Relaxed structures from a DFT study of interstitial F in amorphous Ga-Zn oxide (Ga:Zn = 1:2)

They can include metastable forms and reference structures, such as a clean host or a free molecule. Learned potentials proposed many of the starting structures, and made any amorphous part.

A periodic cell (FGa24O84Zn48, charge -1), relaxed in r2SCAN:
157
Lattice="12.6194 0 0 0 12.6194 0 0 0 12.6194" pbc="T T T"
O 3.078 0.027 0.071
O 3.115 3.201 0.071
O 8.428 12.22 0.248
Ga 9.934 0.618 0.301
Zn 11.87 10.355 0.303
Zn 1.967 1.668 0.35
Zn 3.524 7.521 0.429
O 1.714 8.589 0.39
O 6.743 9.482 0.43
Ga 2.488 10.832 0.388
Zn 7.651 7.75 0.896
Zn 4.77 0.503 0.994
O 2.185 6.036 0.982
O 9.486 8.7 1.032
Zn 8.408 10.46 1
O 11.991 3.748 1.062
Ga 5.159 9.81 1.345
Ga 5.936 3.625 1.43
Ga 2.932 4.453 1.438
O 11.733 7.098 1.513
Ga 1.028 7.315 1.59
O 0.722 1.001 1.665
O 10.321 1.461 1.879
O 4.71 4.951 1.895
O 5.293 2.017 2.03
O 4.37 8.328 2.048
Ga 12.026 2.19 2.063
O 11.962 9.834 2.093
Zn 11.416 5.217 2.208
O 2.237 10.907 2.215
O 5.24 11.48 2.17
Ga 10.729 8.551 2.435
O 7.399 3.872 2.507
O 2.338 3.315 2.706
O 7.627 7.044 2.657
O 8.129 10.435 2.926
Zn 1.562 12.614 3.03
Zn 0.98 9.768 3.115
O 8.012 0.73 3.219
Zn 6.866 11.911 3.187
Ga 8.02 5.398 3.341
Zn 3.958 2.4 3.387
O 9.837 5.265 3.385
O 1.539 7.718 3.358
Zn 5.001 5.712 3.637
Ga 9.745 1.16 3.68
Zn 8.026 8.599 3.68
O 3.315 0.657 3.799
Zn 7.327 2.401 3.8
O 11.903 2.542 3.847
O 0.03 5.326 3.764
Zn 3.585 8.376 3.831
Zn 4.032 11.485 3.81
Zn 0.967 3.642 3.986
O 10.057 8.791 4.126
O 10.667 12.303 4.178
Zn 9.502 10.843 4.266
Zn 10.658 3.928 4.489
F 4.168 4.076 4.543
O 6.709 5.421 4.739
Ga 0.754 6.66 4.796
O 6.545 8.852 4.831
O 3.352 10.027 4.834
O 9.176 2.544 4.852
O 0.412 9.616 4.908
O 4.402 7.004 4.951
O 5.797 11.802 5.027
O 1.219 12.127 4.961
O 5.939 2.187 5.115
Zn 2.269 1.058 5.471
O 1.636 2.856 5.645
Zn 11.977 12.312 5.551
Zn 6.259 7.159 5.692
Zn 11.381 9.044 5.663
Ga 1.809 10.332 5.804
Ga 6.654 10.345 5.827
O 1.949 5.855 5.933
O 8.44 10.803 5.937
Zn 6.113 3.912 6
Ga 5.504 0.714 6.064
O 12.144 7.304 6.104
Zn 2.885 4.22 6.185
O 11.082 4.057 6.399
Zn 3.352 7.032 6.636
Zn 12.583 2.829 6.718
O 11.129 10.73 6.7
O 3.759 0.863 6.761
Zn 9.31 3.207 6.787
O 12.077 1.005 6.924
Zn 11.274 5.846 7.056
O 2.146 8.565 7.062
O 4.476 3.824 7.213
O 7.625 4.096 7.225
O 7.228 7.181 7.378
O 6.18 9.952 7.547
Ga 9.435 10.691 7.484
O 1.663 11.054 7.536
O 6.223 0.532 7.764
Ga 0.676 7.865 8.026
Zn 2.893 12.364 8.109
Ga 7.892 5.641 8.157
Zn 10.891 0.691 8.332
Zn 4.066 2.245 8.281
O 9.731 5.785 8.319
O 4.177 6.635 8.311
Zn 12.443 10.938 8.256
Zn 7.957 0.806 8.443
O 0.888 3.191 8.43
Ga 7.238 8.714 8.446
O 9.561 2.186 8.492
O 0.012 6.208 8.501
O 9.029 9.221 8.55
O 12.053 9.078 8.609
O 9.366 12.151 8.556
Zn 5.033 4.974 8.682
Zn 2.824 9.655 8.651
Zn 5.727 11.465 8.685
Ga 0.685 4.739 9.361
O 3.887 11.122 9.357
O 2.93 1.136 9.483
Zn 1.017 1.611 9.45
O 12.44 12.515 9.48
O 6.694 5.523 9.66
O 1.848 8.32 9.694
Zn 10.542 8.622 9.725
O 4.803 3.256 9.896
Zn 3.106 6.862 9.907
Ga 10.383 5.468 10.022
O 6.338 8.483 10.02
O 2.244 5.136 10.166
O 6.756 11.197 10.245
O 7.554 1.663 10.313
Ga 9.206 2.526 10.268
O 11.854 4.47 10.494
O 9.13 4.276 10.692
Ga 6.021 6.898 10.814
O 10.034 7.051 10.801
Zn 3.793 12.536 10.84
Ga 5.951 2.364 11.014
Zn 3.288 3.857 10.977
Zn 0.894 8.955 11.21
Zn 5.795 9.909 11.238
Ga 0.019 12.499 11.328
O 0.612 1.659 11.441
O 4.31 6.844 11.434
Zn 7.284 12.527 11.405
O 11.61 9.109 11.466
O 10.277 1.862 11.578
Zn 7.634 4.879 11.583
O 5.427 0.744 11.705
O 1.069 10.99 11.791
Zn 11.831 3.108 11.868
O 7.123 6.534 12.225
O 6.464 3.545 12.303
Zn 10.716 7.677 12.429
O 4.13 10.082 12.402
O 11.252 12.071 12.416

A periodic cell (FGa24O84Zn48, charge -1), relaxed in HSE06:
157
Lattice="12.6194 0 0 0 12.6194 0 0 0 12.6194" pbc="T T T"
O 3.079 0.044 0.063
O 3.094 3.214 0.071
O 8.442 12.213 0.234
Ga 9.936 0.618 0.296
Zn 1.954 1.673 0.34
Zn 11.88 10.37 0.301
Zn 3.513 7.527 0.433
O 1.704 8.58 0.396
O 6.733 9.479 0.443
Ga 2.493 10.861 0.389
Zn 7.644 7.745 0.899
Zn 4.783 0.495 0.985
O 2.181 6.041 0.986
O 9.483 8.7 1.033
Zn 8.4 10.459 1.002
O 11.968 3.744 1.059
Ga 5.147 9.819 1.344
Ga 5.927 3.626 1.434
Ga 2.925 4.462 1.433
O 11.728 7.1 1.514
Ga 1.019 7.31 1.591
O 0.723 1.02 1.673
O 10.325 1.45 1.875
O 4.7 4.943 1.904
O 5.277 2.022 2.017
O 4.365 8.343 2.047
Ga 12.018 2.194 2.06
O 11.959 9.83 2.084
Zn 11.408 5.219 2.21
O 2.225 10.916 2.207
O 5.241 11.481 2.172
Ga 10.729 8.554 2.426
O 7.385 3.875 2.507
O 2.32 3.34 2.702
O 7.64 7.039 2.658
O 8.129 10.436 2.927
Zn 1.557 12.614 3.029
Zn 0.977 9.759 3.104
O 8.008 0.733 3.19
Zn 6.87 11.906 3.203
Zn 3.916 2.396 3.337
Ga 8.018 5.393 3.338
O 9.827 5.242 3.381
O 1.527 7.72 3.354
Ga 9.734 1.151 3.667
Zn 4.999 5.687 3.659
Zn 8.035 8.599 3.676
O 3.31 0.659 3.802
Zn 7.335 2.397 3.798
O 11.902 2.548 3.836
O 0.03 5.331 3.752
Zn 3.587 8.371 3.834
Zn 4.037 11.493 3.813
Zn 0.956 3.645 3.993
O 10.063 8.794 4.114
O 10.655 12.305 4.179
Zn 9.506 10.835 4.269
Zn 10.65 3.913 4.492
F 4.184 4.033 4.54
O 6.715 5.412 4.74
O 9.18 2.527 4.848
Ga 0.75 6.655 4.79
O 6.571 8.846 4.844
O 3.34 10.033 4.823
O 0.415 9.632 4.903
O 4.41 7.004 4.955
O 5.804 11.793 5.036
O 1.215 12.139 4.964
O 5.999 2.169 5.156
Zn 2.279 1.062 5.474
Zn 11.968 12.321 5.548
O 1.629 2.854 5.652
Zn 6.272 7.152 5.688
Zn 11.395 9.035 5.655
Ga 6.666 10.338 5.832
Ga 1.804 10.353 5.79
O 1.966 5.851 5.899
O 8.444 10.804 5.94
Zn 6.127 3.898 6.016
Ga 5.52 0.702 6.075
O 12.134 7.29 6.076
Zn 2.89 4.213 6.17
O 11.077 4.06 6.399
Zn 3.342 7.034 6.636
Zn 12.578 2.825 6.731
O 11.128 10.723 6.7
O 3.774 0.859 6.758
Zn 9.315 3.203 6.789
O 12.055 1.007 6.927
Zn 11.275 5.851 7.058
O 2.14 8.559 7.071
O 4.478 3.822 7.215
O 7.637 4.102 7.232
O 7.233 7.173 7.386
O 6.193 9.939 7.545
Ga 9.438 10.689 7.481
O 1.676 11.054 7.526
O 6.228 0.508 7.772
Ga 0.691 7.874 8.059
Zn 2.917 12.356 8.105
Ga 7.899 5.64 8.164
Zn 12.454 10.936 8.241
Zn 10.883 0.686 8.344
Zn 4.075 2.242 8.28
O 9.733 5.788 8.329
O 4.163 6.625 8.315
O 0.864 3.196 8.448
Ga 7.248 8.706 8.444
Zn 7.957 0.803 8.452
O 9.55 2.179 8.5
O 0.033 6.209 8.484
O 9.03 9.223 8.545
O 12.06 9.08 8.613
Zn 2.825 9.653 8.643
O 9.362 12.142 8.551
Zn 5.032 4.974 8.679
Zn 5.741 11.439 8.694
Ga 0.678 4.747 9.369
O 3.892 11.121 9.351
O 2.928 1.133 9.472
Zn 1.02 1.61 9.454
O 12.439 12.512 9.478
O 6.692 5.522 9.658
O 1.853 8.326 9.704
Zn 10.544 8.633 9.729
O 4.799 3.252 9.904
Zn 3.105 6.857 9.916
Ga 10.374 5.473 10.031
O 6.349 8.477 10.015
O 2.23 5.137 10.18
O 7.55 1.673 10.318
Ga 9.199 2.531 10.27
O 6.755 11.195 10.264
O 11.849 4.49 10.499
O 9.127 4.278 10.695
Ga 6.026 6.897 10.808
O 10.049 7.056 10.801
Zn 3.797 12.541 10.834
Ga 5.949 2.368 11.019
Zn 3.289 3.863 10.978
Zn 0.901 8.961 11.224
Zn 5.817 9.892 11.25
Ga 0.016 12.5 11.32
O 0.601 1.657 11.436
O 4.32 6.865 11.434
Zn 7.289 12.537 11.403
O 11.614 9.12 11.469
O 10.264 1.867 11.578
Zn 7.629 4.874 11.592
O 5.431 0.749 11.701
O 1.073 11.002 11.799
Zn 11.819 3.117 11.864
O 7.139 6.543 12.207
O 6.452 3.548 12.307
Zn 10.717 7.695 12.427
O 4.127 10.105 12.408
O 11.256 12.081 12.409
